First-principles data

## Cu8Sn [I4/mmm]
r2SCAN, for the best-conducting or the mean polarisation results
energy of the lowest-lying plasmon mode for the most conducting or the mean polarization: 12.42 eV

## TlAgTe [#62]
r2SCAN, of the electrons alone, at long wavelengths results
birefringence: 0.333
refractive index: 3.915

## LiYCu2P2 [#164]
DFT-PBEsol results
mass density: 5.45 g/cm^3
density of states at the Fermi level: 0.08 per eV per atom

## AsOBr [#5]
the Bethe-Salpeter equation (on r2SCAN's bands) results
BSE binding energy of the lowest singlet exciton: 0.550 eV
E(first bright exciton) − E(S_1): 0.000 meV
total oscillator strength f_tot of the first bright exciton: 2.66 per nm³
oscillator strength f of the lowest-energy bright exciton, maximized over light polarization: 8.0 per nm³
ΔE_ST: 726.4 meV

## LiPt2Zn [#123]
DFT-PBEsol results
V/N: 13.1 Å^3/atom

## V3BN [#63]
a learned potential, Reuss's bound at 300 K, on a structure that the potential relaxed and DFT didn't results
Reuss bulk modulus at 300 K from a machine-learning interatomic potential: 263.1 GPa

## Ca2H2(CN2) [#164]
r2SCAN+rVV10 results
formation energy from the elements: -0.88 eV/atom

## ScRu3Si2 [#191]
r2SCAN+rVV10 results
highest zero-field quadrupole resonance frequency of scandium-45: 0.33 MHz

## Ru2PtBe [P4mm]
DFT-r2SCAN results
TDDFT reflectance at 58.4 nm: 25.6 %
TDDFT reflectance at 30.4 nm: 1.4 %
inverse absorption coefficient α⁻¹ at 58.4 nm from time-dependent density functional theory: 4.6 nm
inverse absorption coefficient α⁻¹ at 30.4 nm from time-dependent density functional theory: 15.3 nm

## Cs2PdBr4 [P4/mmm]
the Bethe-Salpeter equation (on r2SCAN's bands) results
BSE binding energy of the lowest singlet exciton: 2.158 eV
E(first bright exciton) − E(S_1): 1451 meV
total oscillator strength f_tot of the first bright exciton: 0.32 per nm³
ΔE_ST: 563.3 meV

## half-Heusler MgPtSb
DFT-PBEsol results
formation energy from the elements: -0.70 eV/atom

## Zr2GeO6 [#5]
DFT-r2SCAN results
net spin moment: 0.00 μB/atom

## Ti2TaMo4 [#166]
r2SCAN, from the optical spectrum results
Drude plasma frequency: 5.21 eV

## CaCd3Ge4P8 [#81]
r2SCAN, quasi-harmonic to first order results
r²SCAN orientation-averaged coefficient of linear thermal expansion at 300 K: 4.0 ppm/K
r2SCAN average linear TEC in the range 300–1000 K: 4.8 ppm/K
average Grüneisen parameter at 300 K (r2SCAN): 0.51
constant-volume thermal pressure coefficient at 300 K from the r2SCAN functional: 0.81 MPa/K
coefficient of thermal expansion α_a in the a direction at 300 K calculated with r2SCAN: 10.2 ppm/K
α_b (300 K, r2SCAN): 10.2 ppm/K

## chalcopyrite LiInS2 [I-42d]
DFT-r2SCAN results
net spin moment: 0.00 μB/atom

## ScB3O6 [Ibam]
r2SCAN+rVV10 results
ε(0): 10.1